## Bi<sub>2</sub>O<sub>2</sub>S (bismuth oxysulfide) [Pnnm], (100) surface, thickness t = 3.8 Å
HSE06 results
average distance from each atom to its closest neighbor: 2.230 Å
film thickness measured between the outermost atomic centers: 2.201 Å
shortest interatomic contact: 2.077 Å

## SiTe (silicon monotelluride) [Cmc2<sub>1</sub>]
MACE-MPA-0+D3(BJ) (machine-learned potential) results
average volume per atom: 27.7 Å³ per atom

## Ti-Co-Al compound Ti<sub>2</sub>Co<sub>4</sub>Al<sub>3</sub> [P-3m1], Sn<sub>Al</sub> defect (14-fold site), 1-in-12 replacement
PBEsol results
substitutional energy: 1.21 eV

## barium lanthanum oxide BaLa<sub>2</sub>O<sub>4</sub> [Cmcm], P<sub>O</sub> defect (next to 2 Ba and 2 La), P doping level: 12.5%
r²SCAN+D3(BJ) results
calculated E<sub>gap</sub> (HOMO-LUMO): 0.000 eV

## LaAsS(010) surface [Pnma], thickness t = 5.9 Å
r²SCAN+D3(BJ)-ATM results
calculated band-gap energy: 0.00 eV

## thorium lead iodide ThPbI<sub>6</sub> [P-31c]
HSE06 results
calculated band-gap energy: 3.03 eV

## PtGeS<sub>4</sub> [P2/m]
HSE06+D3 results
cell parameter a: 5.665 Å
unit-cell parameter b: 3.463 Å
cell length c: 5.955 Å
calculated density: 5.629 g cm⁻³
average distance from each atom to its closest neighbor: 2.361 Å
average distance from Pt to its 6 nearest neighbors: 2.361 Å

## hafnium zirconium tantalum silicide Hf<sub>2</sub>ZrTaSi<sub>2</sub> [Fmm2]
PBEsol results
average volume per atom: 17.6 Å³ per atom

## yttrium nickel arsenide YNi<sub>4</sub>As<sub>2</sub> [P4<sub>2</sub>/mnm], (001) surface, thickness t = 9.3 Å
HSE06 results
calculated band-gap energy: 0.00 eV

## CaIrSn [P4/nmm], (100) surface, 8.8 Å film
r2SCAN results
electron work function: 3.43 eV

## SnTe2 [P63mc], I substituting for Te (site 1 of 2), 1 in 16
r2SCAN results
remark: doubtful: it includes the strain energy of another functional's geometry
substitutional energy: -0.82 eV

## Rb2TeN2 [C2/c], neutral Rb vacancy, 30-atom cell
r2SCAN results
net μ<sub>spin</sub> per cell: 1 μB
largest atomic spin magnetic moment: 0.205 μB

## Ga2BAs3 [I-4m2], (100) surface, 9.4 Å film
r²SCAN+D3(BJ) results
electron affinity (EA): 4.67 eV

## beryllium zinc telluride Be<sub>2</sub>ZnTe<sub>3</sub> [Cc], (010) surface, thickness t = 18.3 Å
r²SCAN+rVV10 results
calculated smallest direct gap: 2.462 eV

## Pd-Ag compound Pd<sub>7</sub>Ag<sub>5</sub> [Pmm2], Li<sub>Pd</sub> defect (site 1 of 5), 1-in-21 replacement
r²SCAN+SOC results
remark: doubtful: it includes the strain energy of another functional's geometry
substitutional energy: -0.76 eV

## Ni-Au-Sn compound Ni<sub>3</sub>AuSn<sub>6</sub> [R-3m], (11-20) surface, thickness t = 6.4 Å
r2SCAN results
mean density of states in a window of roughly ±0.2 eV centred on E<sub>F</sub>: 0.568 states/eV per atom

## Y-Rh-Cu-Ga compound YRh<sub>4</sub>CuGa<sub>2</sub> [P4/mmm]
r2SCAN results
mean density of states in a window of roughly ±0.4 eV centred on E<sub>F</sub>: 0.479 states/eV per atom

## TeAsCl [P3m1], 2D sheet, 2-layer stack
LDA results
reciprocal of the direction-averaged inverse hole effective mass: 0.819 m₀

## Ta-V-Cr compound Ta<sub>2</sub>VCr [P4/mmm]
PBEsol results
average volume per atom: 14.8 Å³ per atom

## cadmium gallium bismuth telluride CdGaBiTe [Cm]
r2SCAN results
Debye temperature from elastic wave velocities: 177.8 K

## LaIrAl2 [R3m], (11-20) surface, 8.7 Å film
vdW-DF results
mean density of states in a window of roughly ±0.2 eV centred on E<sub>F</sub>: 0.560 states/eV per atom

## wurtzite-stannite Cu<sub>2</sub>HgGeS<sub>4</sub> [Pmn2<sub>1</sub>], Ga<sub>Hg</sub> defect, 1-in-4 replacement
r2SCAN results
calculated width of the largest electronic gap close to E<sub>F</sub>: 0.265 eV
calculated E<sub>gap</sub> (HOMO-LUMO): 0.000 eV
measured: undoped Cu2HgGeS4 (high-temperature orthorhombic, Pmn21): band gap 1.6 eV

## In2S3 [Imm2], (100) surface, 11.8 Å film
HISS results
calculated smallest direct gap: 3.334 eV
measured: bulk In2S3 (β, tetragonal, spinel type, I41/amd): smallest direct gap 2.03 eV

## TaSi<sub>6</sub>C<sub>7</sub> [R3m], Ge<sub>C</sub> defect (site 7 of 7), Ge doping level: 14.3%
GFN1-xTB (tight binding) results
mean density of states in a window of roughly ±0.4 eV centred on E<sub>F</sub>: 0.252 states/eV per atom